According to DFT-r2SCAN, Ti₈ON₄ (space group P4̄m2) has a spectral width of the hyperbolic regime of 0.00 eV and a mean ε2 over 800–2500 nm (interband only, no Drude term) of 46.
According to DFT-r2SCAN, FeCoRhPt (space group I4̄m2) has a total magnetic moment per atom of 1.65 μ_B/atom.
According to DFT-r2SCAN, Ca₃Pt₂Zn₂P₄ (space group P3̄m1) has a DOS at E_F with SOC of 0.24 per eV per atom and an atomization energy per atom with SOC of 4.06 eV/atom.
At the DFT-r2SCAN level, Ti₂CuZn₅ (space group I4/mmm) shows an average partial charge on titanium by Bader partitioning of 1.01 e, an average partial charge on copper by Bader partitioning of -0.23 e and an average partial charge on zinc by Bader partitioning of -0.36 e.
According to DFT-r2SCAN, BaPdSnGe₂ (space group I4mm) has an average Bader volume of Ba of 25.9 Å³, an average Bader volume of Pd of 22.2 Å³, an average Bader volume of Sn of 26.4 Å³ and an average Bader volume of Ge of 21.9 Å³.
According to r2SCAN+rVV10 shifted to the HSE06 gap, Rb₂TlBi (space group P2₁/m) has a computed absorption threshold measured from the band-gap energy of 0.06 eV, a photon energy at which the direct absorption coefficient reaches 10 μm⁻¹ of 1.12 eV, a linear absorption coefficient (direct transitions, 589 nm) of 32 per μm and an ideal solar cell efficiency η (thickness L = 0.5 μm, direct absorption) of 17.2 %.
At the r2SCAN+rVV10 shifted to the HSE06 gap level, RbAuBr₂Cl (space group I4/mmm) shows a n(0) of 3.68, an electronic dielectric constant of 13.6, a static electronic birefringence of 2.256, a birefringence at 589 nm of 1.169, a photon energy at which the direct absorption coefficient reaches 1 μm⁻¹ of 0.65 eV and a computed absorption threshold measured from the band-gap energy of 0.05 eV.
According to DFT-HSE06, La₄NiBr₅ (space group Immm) has a computed E_gap of 0.00 eV.